Computed values

formula, system, theory, remark, "log10 γ (reaction probability per gas-phase collision with the surface, no blocking by the layer, 300 °C)"
reaction Rh(acac)(cod)* → Rh(CH3C(O)CHC(CH2)O)(cod)* + H* on Rh(111) precovered with 10.2 H per nm², "1.57 nm² cell, acac: acetylacetonate, cod: 1,5-cyclooctadiene", harmonic transition-state theory on optB88-vdW//rev-vdW-DF2, "the same calculation in rev-vdW-DF2 missed its lab check on clean surfaces' barriers; any barrier to entering the layer is left out; may be too fast, as any rise to the separated fragments isn't counted", 0.0